r2SCAN and r2SCAN+rVV10 predicts that triclinic ZnGaAlTeSe3 (space group P1, no. 1) has a refractive index for light polarized at θ = 81° from z and φ = −43° from x of 2.569, a refractive index for light polarized at θ = 58° from z and φ = 52° from x of 2.594 and a refractive index for light polarized at θ = 33° from z and φ = −147° from x of 2.621.